Within SOGGA, RhPdNi2Ge2 (P4mm) is found to have a density of states N(E) averaged over approximately EF ± 0.4 eV of 0.429 states/eV per atom.
Within vdW-DF2, Sn4N4At3Br (Fmm2) is found to have a density of states N(E) averaged over approximately EF ± 0.4 eV of 0.164 states/eV per atom.